Calculations on monoclinic ordered Cs0.5K1.5AuBi (No. 6) with DFT (LDA) yield a mixing energy relative to Cs2AuBi and K2AuBi in the Cmcm structure of 11.40 meV/atom.